r2SCAN+rVV10 predicts that an O adatom on Ir(100) has a nearest-neighbor Ir distance at the lowest-energy site of 1.91 Å, a height above the topmost atom of the clean surface at the most stable adsorption site of 1.36 Å, a net Bader charge at the lowest-energy adsorption site of -0.78 e and a magnitude of the adatom's Hirshfeld magnetic moment (spin only) at the lowest-energy site of 0.00 Bohr magnetons.